First-principles data

According to HSE06, the (100) surface plane of cubic SrGeO₃ (SrO-terminated, with GeO₂ beneath, from the bulk band edges) has an electron affinity (EA) of 2.27 eV.

According to HSE06, the (010) surface plane of Gd₂W₄O₁₅ (P-1, no. 2) (O-terminated, with O and W beneath, from the bulk band edges) has an electron affinity (EA) of 3.60 eV.

According to r2SCAN, the (110) surface plane of Sr₂SnO₄ (P4₂/ncm, no. 138) (O-terminated, with Sr beneath, from the bulk band edges) has an electron affinity (EA) of 1.41 eV.

At the r2SCAN+U level, the (110) surface of AgCoPtO4 (Imma) (ending in half a plane of Ag over O, from the bulk band edges) shows an electron affinity (EA) of 4.14 eV.

At the r2SCAN level, the (110) surface plane of Mg₂SnO₄ (P4₁22, no. 91) (terminated by a half layer of Mg, with MgO₂ beneath, from the bulk band edges) shows an electron affinity (EA) of 2.85 eV.

According to HSE06, the (011) surface plane of monoclinic Y₄Al₂O₉ (terminated by a half layer of O, with a half layer of O and Al beneath, from the bulk band edges) has an electron affinity (EA) of 1.24 eV.

According to HSE06, the (001) surface plane of AuSbTe (C2/c, no. 15) (Te-terminated, with Au beneath, from the bulk band edges) has an electron affinity (EA) of 5.12 eV.

At the r2SCAN level, the (110) surface plane of Cu₂GaBS₄ (I-4, no. 82) (S-terminated, with CuGa beneath, from the bulk band edges) shows an electron affinity (EA) of 3.19 eV.